DFT results

r2SCAN meta-GGA predicts that YOF in Pnma has a modulus of rigidity of 74.8 GPa, a tensile modulus of 192 GPa, a ν of 0.29, a crystal density of 5.26 g/cm^3, a B of 151 GPa and a universal anisotropy factor AU of 0.49. As measured, YOF (phase not stated) has a density of 5.18 g/cm³.